Calculated properties

Crystal  Method  Remark  Theoretical Tauc gap [eV]  Refractive index at 633 nm
amorphous Y61Hf39 oxynitride with 42% N  r²SCAN with HSE06's shift  a learned potential made the glass  3.19  2.324